DFT results

Crystal & Case & Theory & Result \\
\hline
gaseous BiH2 & name: bismuth dihydride & ωB97M-V//ωB97X-D3(BJ) & weight of Bi-centered 6p orbitals in the relaxed anion's excess-electron orbital 99 %; rms radius of the added electron's orbital at the anion equilibrium geometry 2.0 Å \\
gaseous BiPh2 & name: diphenylbismuth & ωB97M-V//ωB97X-D3(BJ) & weight of Bi-centered 6p orbitals in the relaxed anion's excess-electron orbital 88 %; weight of C-centered 2p orbitals in the relaxed anion's excess-electron orbital 11 %; rms radius of the added electron's orbital at the anion equilibrium geometry 2.3 Å \\
gaseous Bi(OH) & name: hydroxobismuth & ωB97M-V//ωB97X-D3(BJ) & weight of Bi-centered 6p orbitals in the relaxed anion's excess-electron orbital 96 %; rms radius of the added electron's orbital at the anion equilibrium geometry 2.1 Å \\
gaseous Bi(SiH3) & name: (silyl)bismuth & ωB97M-V//ωB97X-D3(BJ) & weight of Bi-centered 6p orbitals in the relaxed anion's excess-electron orbital 92 %; weight of H-centered 1s orbitals in the relaxed anion's excess-electron orbital 4 %; rms radius of the added electron's orbital at the anion equilibrium geometry 2.1 Å \\
gaseous BiF3 & name: bismuth trifluoride & ωB97M-V//ωB97X-D3(BJ) & weight of Bi-centered 6p orbitals in the relaxed anion's excess-electron orbital 85 %; weight of F-centered 2p orbitals in the relaxed anion's excess-electron orbital 14 %; rms radius of the added electron's orbital at the anion equilibrium geometry 1.8 Å \\
gaseous Bi(OH)2 & name: dihydroxobismuth & ωB97M-V//ωB97X-D3(BJ) & weight of Bi-centered 6p orbitals in the relaxed anion's excess-electron orbital 94 %; rms radius of the added electron's orbital at the anion equilibrium geometry 2.0 Å \\
gaseous BiCl3 & name: bismuth trichloride & ωB97M-V//ωB97X-D3(BJ) & weight of Bi-centered 6p orbitals in the relaxed anion's excess-electron orbital 77 %; weight of Cl-centered 3p orbitals in the relaxed anion's excess-electron orbital 20 %; rms radius of the added electron's orbital at the anion equilibrium geometry 2.0 Å \\